Simulation summary

- CaZrSb2 (space group R3m): MACE-MPA-0 (machine-learned potential) volume 28.8 Å³ per atom